crystal	space group	system	functional	result
LiAlS2	P212121	temperature: 300	self-consistent phonons (a learned potential corrected by PBEsol, on DFT's structure as the potential relaxed it when warm)	lowest static frequency in the superlattice at 300 K by SCPH in a potential corrected to PBEsol 50 cm⁻¹; static frequency of the softest mode that doubles the cell at 300 K by SCPH in a potential corrected to PBEsol 53 cm⁻¹; static frequency of the lowest optical mode at Γ at 300 K by SCPH in a potential corrected to PBEsol 67 cm⁻¹; anharmonicity σ, with zero-point motion, at 300 K by SCPH in a potential corrected to PBEsol 0.25; volume at 300 K by SCPH in a potential corrected to PBEsol 20.43 Å³ per atom; vibrational free energy at 300 K by SCPH in a potential corrected to PBEsol 16.2 meV per atom
Rb2ScGaCl6	#225	temperature: 300	self-consistent phonons (a learned potential corrected by PBEsol, on DFT's structure as the potential relaxed it when warm)	lowest static frequency in the superlattice at 300 K by SCPH in a potential corrected to PBEsol -26 cm⁻¹; static frequency of the softest mode that doubles the cell at 300 K by SCPH in a potential corrected to PBEsol -26 cm⁻¹; static frequency of the lowest optical mode at Γ at 300 K by SCPH in a potential corrected to PBEsol -26 cm⁻¹; anharmonicity σ at 300 K by SCPH in a potential corrected to PBEsol 0.50; volume at 300 K by SCPH in a potential corrected to PBEsol 30.09 Å³ per atom
YWN3	#40	temperature: 300	self-consistent phonons (a learned potential corrected by PBEsol, on DFT's structure as the potential relaxed it when warm)	lowest static frequency in the superlattice at 300 K by SCPH in a potential corrected to PBEsol 65 cm⁻¹; static frequency of the softest mode that doubles the cell at 300 K by SCPH in a potential corrected to PBEsol 65 cm⁻¹; static frequency of the lowest optical mode at Γ at 300 K by SCPH in a potential corrected to PBEsol 101 cm⁻¹; anharmonicity σ at 300 K by SCPH in a potential corrected to PBEsol 0.19; volume at 300 K by SCPH in a potential corrected to PBEsol 11.82 Å³ per atom; vibrational free energy at 300 K by SCPH in a potential corrected to PBEsol 46.7 meV per atom
KAu3S2	#166	temperature: 300	self-consistent phonons (a learned potential corrected by PBEsol, on DFT's structure as the potential relaxed it when warm)	lowest static frequency in the superlattice at 300 K by SCPH in a potential corrected to PBEsol 8 cm⁻¹; static frequency of the softest mode that doubles the cell at 300 K by SCPH in a potential corrected to PBEsol 8 cm⁻¹; static frequency of the lowest optical mode at Γ at 300 K by SCPH in a potential corrected to PBEsol 11 cm⁻¹; static frequency of the lowest optical mode at Γ, if it's polar, at 300 K by SCPH in a potential corrected to PBEsol 11 cm⁻¹; anharmonicity σ, with zero-point motion, at 300 K by SCPH in a potential corrected to PBEsol 0.27; vibrational free energy at 300 K by SCPH in a potential corrected to PBEsol -58.2 meV per atom